{"formula": "aqueous cleavage of the Si-C bond of SiF-CH2 at a corner of the cage Si4(CH2)6, whose other corners bear H (a cluster model of SiC) by HF2⁻", "case": "associative attack at 1 molar etchant, with 3 more water molecules included explicitly", "xc": "ωB97M-V/C-PCM//B3LYP-D4", "remark": "this method missed its lab check", "Gibbs free energy of activation ΔG‡ at 25 °C for the greatest climb from the reactants or any previously reached minimum [kJ mol⁻¹]": 164.9, "log10 of the Eyring rate constant per bond (s⁻¹) at 25 °C and 1 M etchant": -16.1}
{"formula": "aqueous cleavage of the Hf-O bond of Hf(OH)3-OAl(OH)2(H2O) (a cluster model of doped or mixed HfO2) by HF with H3O⁺", "case": "microsolvated by 3 additional H2O, c(preassociated etchant) = 1 mol/L, entering ligand first adds to the metal center", "xc": "ωB97M-V/C-PCM//B3LYP-D4", "remark": "this method missed its lab check; the metal has fewer neighbors than in many solids, so may react far more easily than its film; the metal may hold too few waters; ωB97M-V's barriers on metals are below measured ones; forms with a further bridge, which can be much lower, were left out", "Gibbs free energy of activation ΔG‡ at 25 °C for the greatest climb from the reactants or any previously reached minimum [kJ mol⁻¹]": 48.4, "per-bond log10 TST rate (rate in s⁻¹) for 1 M preassociated etchant at T = 25 °C": 4.3}
{"formula": "the aqueous cleavage of the Ge-H bond of GeH(GeH3)2-H (a cluster model of germanium) by water", "case": "4 further explicit waters, in pure water, direct path with no adduct", "xc": "r²SCAN-D4/SMD//B3LYP-D4", "remark": "this method missed its lab check; ωB97M-V's barriers for Ge and SiGe are far above those from measured etch rates", "Gibbs free energy of activation ΔG‡ at 25 °C for the greatest climb from the reactants or any previously reached minimum [kJ mol⁻¹]": 166.6, "log10 of the Eyring rate constant per bond (s⁻¹) in pure water at 25 °C": -16.4}
{"formula": "acid hydrolysis of the Si–C bond in SiF3-CH2SiH3 (a cluster model of SiC or SiCO) by H3O⁺ in aqueous solution", "case": "with 3 extra explicit water molecules and 1 M etchant, via an associative route other than the lowest route identified", "xc": "PBE0-D3(BJ)/SMD//B3LYP-D4", "remark": "this method missed its lab check; probably too high, as the hydronium must stay beside the bond", "Gibbs free energy of activation ΔG‡ at 25 °C for the greatest climb from the reactants or any previously reached minimum [kJ mol⁻¹]": 181.1}
{"formula": "aqueous cleavage of the Sn-O bond of Sn(OH)3-OIn(OH)2(H2O) (a cluster model of an oxide of In, Ga, Zn or Sn, such as IGZO or ITO) by H2O2 (keeping its O-O bond)", "case": "explicit solvation by 3 further H2O, 1 mol dm⁻³ etchant, mechanism in which the metal first coordinates the new ligand", "xc": "LC-ωPBE-D3(BJ)/SMD//B3LYP-D4", "remark": "this method missed its lab check; the metal has fewer neighbors than in many solids, so may react far more easily than its film; the metal may hold too few waters; ωB97M-V's barriers on metals are below measured ones; forms with a further bridge, which can be much lower, were left out", "Gibbs free energy of activation ΔG‡ at 25 °C for the greatest climb from the reactants or any previously reached minimum [kJ mol⁻¹]": 45.7, "log10 of the Eyring rate constant per bond (s⁻¹) at 25 °C and 1 M etchant": 4.8}
{"formula": "aqueous cleavage of the Si-O bond of SiH2(SiH3)-OH (a cluster model of silicon) by HF with H3O⁺", "case": "reactants plus 3 explicit H2O, preformed etchant complex conc. 1 M, associative mechanism", "xc": "ωB97M-V/SMD//B3LYP-D4", "remark": "this method missed its lab check", "Gibbs free energy of activation ΔG‡ at 25 °C for the greatest climb from the reactants or any previously reached minimum [kJ mol⁻¹]": 45.8, "per-bond log10 TST rate (rate in s⁻¹) for 1 M preassociated etchant at T = 25 °C": 4.8}
{"formula": "hydrolysis of the Si-Si bond in SiH2(OH)-Si(OH)3 (a cluster model of silicon) in aqueous solution", "case": "model with 3 extra explicit waters, reacting associatively in pure water", "xc": "PBE0-D3(BJ)/SMD//B3LYP-D4", "remark": "this method missed its lab check", "Gibbs free energy of activation ΔG‡ at 25 °C for the greatest climb from the reactants or any previously reached minimum [kJ mol⁻¹]": 113.5, "log10 of the Eyring rate constant per bond (s⁻¹) in pure water at 25 °C": -7.1}
{"formula": "Si–Ge bond cleavage in SiH(GeH3)F-GeH3 (a cluster model of SiGe) by OH⁻ in aqueous solution", "case": "with 3 extra explicit water molecules and 1 M etchant, via an associative route other than the lowest route identified", "xc": "LC-ωPBE-D3(BJ)/SMD//B3LYP-D4", "remark": "this method missed its lab check; rough, as a constrained structure stands in for a saddle; ωB97M-V's barriers for Ge and SiGe are far above those from measured etch rates", "Gibbs free energy of activation ΔG‡ at 25 °C for the greatest climb from the reactants or any previously reached minimum [kJ mol⁻¹]": 46.4}
{"formula": "the aqueous oxidation of the Si-Si bond of SiH(GeH3)(SiH3)-SiH3 (a cluster model of SiGe) by H2O2", "case": "3 further explicit waters, etchant at 1 mol/L, an alternative to the lowest path found, one-step oxidation", "xc": "LC-ωPBE-D3(BJ)/SMD//B3LYP-D4", "remark": "this method missed its lab check", "Gibbs free energy of activation ΔG‡ at 25 °C for the greatest climb from the reactants or any previously reached minimum [kJ mol⁻¹]": 164.3}
{"formula": "aqueous reaction of water with the In2O3 model cluster InF2(H2O)-OIn(OH)2(H2O) that breaks the In–O bond", "case": "model with 3 extra explicit waters, bond hydrolysis in pure water", "xc": "r²SCAN-D4/SMD//B3LYP-D4", "remark": "this method missed its lab check; the metal has fewer neighbors than in many solids, so may react far more easily than its film; the metal may hold too few waters; ωB97M-V's barriers on metals are below measured ones; forms with a further bridge, which can be much lower, were left out", "Gibbs free energy of activation ΔG‡ at 25 °C for the greatest climb from the reactants or any previously reached minimum [kJ mol⁻¹]": 47.2, "log10 of the Eyring rate constant per bond (s⁻¹) in pure water at 25 °C": 4.5}
{"formula": "the aqueous cleavage of the Si-H bond of SiH(SiH3)2-H (a cluster model of silicon) by two HF", "case": "3 further explicit waters, etchant at 1 mol/L, its parts already together, associative path", "xc": "ωB97M-V/C-PCM//B3LYP-D4", "remark": "this method missed its lab check", "Gibbs free energy of activation ΔG‡ at 25 °C for the greatest climb from the reactants or any previously reached minimum [kJ mol⁻¹]": 106.7, "per-bond log10 TST rate (rate in s⁻¹) for 1 M preassociated etchant at T = 25 °C": -5.9}
{"formula": "aqueous reaction between the OH⁻ anion and Si(OH)3-F that breaks the Si–F bond", "case": "associative attack at 1 molar etchant, with 3 more water molecules included explicitly", "xc": "PBE0-D3(BJ)/SMD//B3LYP-D4", "remark": "this method missed its lab check", "Gibbs free energy of activation ΔG‡ at 25 °C for the greatest climb from the reactants or any previously reached minimum [kJ mol⁻¹]": 50.9, "log10 of the Eyring rate constant per bond (s⁻¹) at 25 °C and 1 M etchant": 3.9}
{"formula": "the aqueous cleavage of the B-O bond of B(OH)2-OB(OH)2 (a cluster model of B2O3) by water (helped by H3PO4)", "case": "3 further explicit waters, etchant at 1 mol/L, associative path", "xc": "r²SCAN-D4/SMD//B3LYP-D4", "remark": "this method missed its lab check", "Gibbs free energy of activation ΔG‡ at 25 °C for the greatest climb from the reactants or any previously reached minimum [kJ mol⁻¹]": 38.5, "log10 of the Eyring rate constant per bond (s⁻¹) at 25 °C and 1 M etchant": 6.0}
{"formula": "Y–O bond cleavage in Y(OH)F(H2O)-OY(OH)2(H2O) (a cluster model of Y2O3) by OH⁻ in aqueous solution", "case": "hydrolysis reaction, 3 additional explicit waters, etchant concentration 1 mol/L", "xc": "PBE0-D3(BJ)/SMD//B3LYP-D4", "remark": "this method missed its lab check; the metal has fewer neighbors than in many solids, so may react far more easily than its film; the metal may hold too few waters; ωB97M-V's barriers on metals are below measured ones; forms with a further bridge, which can be much lower, were left out", "Gibbs free energy of activation ΔG‡ at 25 °C for the greatest climb from the reactants or any previously reached minimum [kJ mol⁻¹]": 31.7, "log10 of the Eyring rate constant per bond (s⁻¹) at 25 °C and 1 M etchant": 7.2}
{"formula": "reaction in which H2SO4 cleaves the Ti–N bond of Ti(OH)3-NHTi(OH)3, a model fragment of an oxidised titanium nitride surface, in an aqueous medium", "case": "3 further explicit waters, etchant at 1 mol/L, its parts already together, a second alternative to the lowest path found, a path on which the metal first binds the new group", "xc": "PBE0-D3(BJ)/SMD//B3LYP-D4", "remark": "this method missed its lab check; the metal has fewer neighbors than in many solids, so may react far more easily than its film; the metal may hold too few waters; ωB97M-V's barriers on metals are below measured ones; forms with a further bridge, which can be much lower, were left out", "Gibbs free energy of activation ΔG‡ at 25 °C for the greatest climb from the reactants or any previously reached minimum [kJ mol⁻¹]": 42.9}
{"formula": "borosilicate glass B-O scission by H3PO4 (aqueous, cluster model B(OH)2-OSi(OH)3)", "case": "associative attack at 1 molar etchant, with 3 more water molecules included explicitly", "xc": "ωB97M-V/SMD//B3LYP-D4", "remark": "this method missed its lab check", "Gibbs free energy of activation ΔG‡ at 25 °C for the greatest climb from the reactants or any previously reached minimum [kJ mol⁻¹]": 51.5, "log10 of the Eyring rate constant per bond (s⁻¹) at 25 °C and 1 M etchant": 3.8, "log_10 of the per-bond second-order Eyring rate constant (M⁻¹ s⁻¹) at 25 °C in the dilute limit": 3.8}
{"formula": "Ge–Ge oxidation by H2O2(aq) in the GeH2F-GeH3 cluster model of Ge", "case": "3 additional explicit water molecules, 1 M etchant, stepwise oxidation", "xc": "LC-ωPBE-D3(BJ)/SMD//B3LYP-D4", "remark": "this method missed its lab check; ωB97M-V's barriers for Ge and SiGe are far above those from measured etch rates", "Gibbs free energy of activation ΔG‡ at 25 °C for the greatest climb from the reactants or any previously reached minimum [kJ mol⁻¹]": 152.5, "log10 of the Eyring rate constant per bond (s⁻¹) at 25 °C and 1 M etchant": -13.9}
{"formula": "reaction Si(OH)3-OZr(OH)3 + HF (aqueous Si–O cleavage, Zr silicate cluster model)", "case": "with 3 extra explicit water molecules and 1 M etchant, via an associative route other than the lowest route identified", "xc": "LC-ωPBE-D3(BJ)/SMD//B3LYP-D4", "remark": "this method missed its lab check; the metal has fewer neighbors than in many solids, so may react far more easily than its film; the metal may hold too few waters; forms with a further bridge, which can be much lower, were left out", "Gibbs free energy of activation ΔG‡ at 25 °C for the greatest climb from the reactants or any previously reached minimum [kJ mol⁻¹]": 66.1}
{"formula": "the aqueous cleavage of the Si-Si bond of SiH2(OH)-SiH2BH3⁻ (a cluster model of boron-doped silicon) by OH⁻", "case": "3 further explicit waters, etchant at 1 mol/L, an alternative to the lowest path found, associative path", "xc": "ωB97M-V/C-PCM//B3LYP-D4", "remark": "this method missed its lab check; continuum solvation is poor at so high a charge", "Gibbs free energy of activation ΔG‡ at 25 °C for the greatest climb from the reactants or any previously reached minimum [kJ mol⁻¹]": 88.7}
{"formula": "oxidative reaction of CH3C(O)OOH with the Si–H bond of SiH2(SiH3)–H (a molecular model of silicon) in aqueous medium", "case": "3 additional explicit water molecules, 1 M etchant, stepwise oxidation", "xc": "PBE0-D3(BJ)/SMD//B3LYP-D4", "remark": "this method missed its lab check", "Gibbs free energy of activation ΔG‡ at 25 °C for the greatest climb from the reactants or any previously reached minimum [kJ mol⁻¹]": 126.7, "log10 of the Eyring rate constant per bond (s⁻¹) at 25 °C and 1 M etchant": -9.4}
{"formula": "HCl-assisted H2O2 oxidation of the Si-Si bond of the Si model cluster SiH(SiH3)2-SiH3 in aqueous solution", "case": "3 extra explicit H2O, preassociated etchant at 1 mol/L, concerted oxidation", "xc": "r²SCAN-D4/SMD//B3LYP-D4", "remark": "this method missed its lab check", "Gibbs free energy of activation ΔG‡ at 25 °C for the greatest climb from the reactants or any previously reached minimum [kJ mol⁻¹]": 91.9, "per-bond log10 TST rate (rate in s⁻¹) for 1 M preassociated etchant at T = 25 °C": -3.3}
{"formula": "Si(OSiH3)2(GeH3)-GeH3 + HF2⁻(aq) (Si–Ge cleavage, cluster model of SiGe under native oxide)", "case": "associative attack at 1 molar etchant, with 3 more water molecules included explicitly", "xc": "r²SCAN-D4/SMD//B3LYP-D4", "remark": "this method missed its lab check; ωB97M-V's barriers for Ge and SiGe are far above those from measured etch rates", "Gibbs free energy of activation ΔG‡ at 25 °C for the greatest climb from the reactants or any previously reached minimum [kJ mol⁻¹]": 42.9, "log10 of the Eyring rate constant per bond (s⁻¹) at 25 °C and 1 M etchant": 5.3}
{"formula": "P-O acid hydrolysis in PO(OH)2-OPO(OH)2 (cluster model of PSG, etchant: H3O⁺, solvent: water)", "case": "associative attack at 1 molar etchant, with 3 more water molecules included explicitly", "xc": "PBE0-D3(BJ)/SMD//B3LYP-D4", "remark": "this method missed its lab check; probably too high, as the hydronium must stay beside the bond", "Gibbs free energy of activation ΔG‡ at 25 °C for the greatest climb from the reactants or any previously reached minimum [kJ mol⁻¹]": 89.9, "log10 of the Eyring rate constant per bond (s⁻¹) at 25 °C and 1 M etchant": -3.0}
{"formula": "the aqueous cleavage of the Si-N bond of Si(NHSiH3)3-NH2 (a cluster model of silicon nitride) by H2PO4⁻", "case": "3 further explicit waters, etchant at 1 mol/L, associative path", "xc": "ωB97M-V/C-PCM//B3LYP-D4", "remark": "this method missed its lab check; ωB97M-V's Si-N barriers are far below those from measured etch rates", "Gibbs free energy of activation ΔG‡ at 25 °C for the greatest climb from the reactants or any previously reached minimum [kJ mol⁻¹]": 43.6, "log10 of the Eyring rate constant per bond (s⁻¹) at 25 °C and 1 M etchant": 5.1}
{"formula": "the aqueous cleavage of the Si-Si bond of Si(SiH3)2(OH)-SiH3 (a cluster model of silicon) by F⁻", "case": "4 further explicit waters, etchant at 1 mol/L, an alternative to the lowest path found, associative path", "xc": "ωB97M-V/SMD//B3LYP-D4", "remark": "this method missed its lab check", "Gibbs free energy of activation ΔG‡ at 25 °C for the greatest climb from the reactants or any previously reached minimum [kJ mol⁻¹]": 68.8}
{"formula": "Si–O bond-breaking reaction of water with Si(OH)3-OSi(OH)3 (a cluster mimicking SiO2) promoted by aqueous ethane-1,2-diamine", "case": "with 3 extra explicit water molecules and 1 M etchant, via an associative route other than the lowest route identified", "xc": "ωB97M-V/C-PCM//B3LYP-D4", "remark": "this method missed its lab check", "Gibbs free energy of activation ΔG‡ at 25 °C for the greatest climb from the reactants or any previously reached minimum [kJ mol⁻¹]": 51.1}
{"formula": "aqueous-phase Si–O bond scission in the SiO2 cluster model Si(OSiH3)2(OH)-OSiH3 by HO2⁻ without O–O cleavage in the anion", "case": "associative attack at 1 molar etchant, with 3 more water molecules included explicitly", "xc": "r²SCAN-D4/SMD//B3LYP-D4", "remark": "this method missed its lab check", "Gibbs free energy of activation ΔG‡ at 25 °C for the greatest climb from the reactants or any previously reached minimum [kJ mol⁻¹]": 63.0, "log10 of the Eyring rate constant per bond (s⁻¹) at 25 °C and 1 M etchant": 1.7}
{"formula": "aqueous cleavage of the Si-P bond of SiH2(OH)-PH2 (a cluster model of phosphorus-doped silicon) by water", "case": "model with 3 extra explicit waters, reacting associatively in pure water", "xc": "PBE0-D3(BJ)/SMD//B3LYP-D4", "remark": "this method missed its lab check", "Gibbs free energy of activation ΔG‡ at 25 °C for the greatest climb from the reactants or any previously reached minimum [kJ mol⁻¹]": 88.8, "log10 of the Eyring rate constant per bond (s⁻¹) in pure water at 25 °C": -2.8}
{"formula": "Si–O bond cleavage in Si(OSiH3)2Cl-OSiH3 (a cluster model of SiO2) by OH⁻ in aqueous solution", "case": "associative attack at 1 molar etchant, with 3 more water molecules included explicitly", "xc": "r²SCAN-D4/SMD//B3LYP-D4", "remark": "this method missed its lab check", "Gibbs free energy of activation ΔG‡ at 25 °C for the greatest climb from the reactants or any previously reached minimum [kJ mol⁻¹]": 58.3, "log10 of the Eyring rate constant per bond (s⁻¹) at 25 °C and 1 M etchant": 2.6}
{"formula": "aqueous cleavage of the Si-Si bond of SiH2(OH)-SiH2CH3 (a cluster model of carbon-doped silicon) by OH⁻", "case": "with 3 extra explicit water molecules and 1 M etchant, via an associative route other than the lowest route identified", "xc": "DLPNO-CCSD(T)/CBS//B3LYP-D4 plus ωB97M-V/SMD solvation", "remark": "this method missed its lab check", "Gibbs free energy of activation ΔG‡ at 25 °C for the greatest climb from the reactants or any previously reached minimum [kJ mol⁻¹]": 63.1}
{"formula": "the aqueous cleavage of the Si-F bond of SiF3-F by NH3", "case": "3 further explicit waters, etchant at 1 mol/L, an alternative to the lowest path found, associative path", "xc": "ωB97M-V/C-PCM//B3LYP-D4", "remark": "this method missed its lab check; rough, as a constrained structure stands in for a saddle", "Gibbs free energy of activation ΔG‡ at 25 °C for the greatest climb from the reactants or any previously reached minimum [kJ mol⁻¹]": 80.4}
{"formula": "the aqueous cleavage of the Ta-O bond of TaO(OH)2-OTaO(OH)2 (a cluster model of Ta2O5) by acid hydrolysis with H3O⁺", "case": "4 further explicit waters, etchant at 1 mol/L, hydrolysis", "xc": "LC-ωPBE-D3(BJ)/SMD//B3LYP-D4", "remark": "this method missed its lab check; the metal has fewer neighbors than in many solids, so may react far more easily than its film; the metal may hold too few waters; ωB97M-V's barriers on metals are below measured ones; forms with a further bridge, which can be much lower, were left out", "Gibbs free energy of activation ΔG‡ at 25 °C for the greatest climb from the reactants or any previously reached minimum [kJ mol⁻¹]": 70.4, "log10 of the Eyring rate constant per bond (s⁻¹) at 25 °C and 1 M etchant": 0.5}